DFT results

crystal	symmetry	method	result
CaN$_{2}$Cl$_{2}$	C2/m	r2SCAN+rVV10 shifted to the HSE06 gap	refractive index (589 nm, 38° from c) 1.53; n$_{b}$(589 nm) 1.55; RI at 589 nm (vibration direction 28° from a) 1.61
RbFeP$_{3}$O$_{9}$	P1	r2SCAN+U shifted to the HSE06 gap	refractive index (589 nm, 64° from c) 1.54; RI at 589 nm (vibration direction 35° from a) 1.55; refractive index (589 nm, 26° from c) 1.55